Calculated properties

formula	symmetry	theory	remark	result
W2CoSi	F-43m	PBE	-	lowest ω_opt(Γ) (< 0 if imaginary) 158.4 cm⁻¹
Ge3Si11	No. 160	PBEsol	doubtful: the gap is so narrow that the bands may be inverted	me* 0.27 mₑ